Calculations on the recoil ejection of Br from the surface of initially bare Si(100), with buckled dimers (p(2×2)), then modified (added HBr: 5.1 per nm²) (kick along the outward normal to the Br atom, which has 1 Br-Si bond to the surface and is outermost, 1.18 nm² cell at 0 K) with RPBE on r²SCAN geometries (remark: the same calculation in r2SCAN missed its lab check on differences between elements' cohesive energies) yield an unrelaxed removal energy of neutral Br (all atoms fixed) of 3.31 eV.

Calculations on the recoil ejection of Cl from the surface of initially adsorbate-free Cu(111) slab with Cl added at an areal density of 1.5 nm⁻² (topmost Cl, bonded to 3 Cu atoms of the slab, initial velocity along the outward normal, 0.66 nm² supercell, T = 0 K) with PBEsol on r²SCAN geometries (remark: the same calculation in r2SCAN missed its lab check on differences between elements' cohesive energies) yield an unrelaxed removal energy of neutral Cl (all atoms fixed) of 3.70 eV.